ordered Hf₀.₅Zr₀.₅Ta₂ in F4̄3m, neutral Hf_Ta center, 24-atom cell, from the pure elements / TPSS (remark: doubtful: it includes the strain energy of another functional's geometry) / formation energy 0.53 eV
ordered W₀.₅Mo₀.₅Se₀.₅Te₁.₅, neutral Mo_W center in a sheet, 36-atom cell, from the pure elements / rMS-RPBEl (remark: doubtful: it includes the strain energy of another functional's geometry) / formation energy -0.57 eV
Nb₂F₅ in Im3̄m, neutral Va_F center (site 1 of 2), 42-atom cell, Nb-rich / PET-MAD-S 1.6 (machine-learned potential) / formation energy 1.18 eV
CoMnNbHf in F4̄3m, neutral Oᵢ center, 32-atom cell, from the pure elements / r2SCAN (remark: doubtful: it includes the strain energy of another functional's geometry) / formation energy -3.10 eV
Mo₆BaTe₆ in P6̄, neutral Va_Te center (site 1 of 2), 26-atom cell, from the pure elements / r2SCAN+D3(BJ) / formation energy 2.79 eV
InGa4AsSb4 in Cm, neutral Ga vacancy (site 2 of 4), 30-atom cell, from the pure elements / r2SCAN (remark: doubtful) / formation energy 2.35 eV
Pt5Au4 in I4/mmm, neutral Au vacancy, 27-atom cell, Pt-rich / HSE06 (remark: doubtful: it includes the strain energy of another functional's geometry) / formation energy 1.21 eV
In₉Ag₂Sr₃ in C2/m, neutral Hᵢ center, 28-atom cell, from the pure elements / PET-OMAD-S (machine-learned potential) / formation energy 0.21 eV
SnNiMg₁₄ in P6̄m2, neutral Va_Mg center (next to 10 Mg and 2 Ni), 32-atom cell, from the pure elements / r2SCAN (remark: doubtful: it includes the strain energy of another functional's geometry) / formation energy 0.64 eV
ZrHfCGe in P6̄m2, neutral Zr_Ge center (next to 6 Hf), 32-atom cell, from the pure elements / r2SCAN+SOC (remark: doubtful: it includes the strain energy of another functional's geometry) / formation energy 2.43 eV
Sc2S3 in C2/c, neutral Sc vacancy (site 2 of 2), 30-atom cell, Sc-rich / mBEEF (remark: doubtful: it includes the strain energy of another functional's geometry) / formation energy 9.18 eV
PdBaSb₂ in P2₁/m, neutral Va_Ba center, 32-atom cell, from the pure elements / optB88-vdW / formation energy 3.57 eV
SnZrS₃Te in P3m1, neutral Va_S center (site 2 of 3), 24-atom cell, from the pure elements / r2SCAN+D3(BJ) / formation energy 2.07 eV
NiY₂Ge₃ in P6/mmm, neutral Va_Ge center, 24-atom cell, from the pure elements / PBEsol / formation energy 1.99 eV
MoPdP₂ in P6₃/mmc, neutral Pᵢ center, 32-atom cell, from the pure elements / r2SCAN / formation energy 2.81 eV
TiNb2WAl12 in Cmm2, neutral Nb vacancy (site 2 of 2), 48-atom cell, from the pure elements / r2SCAN / formation energy 2.73 eV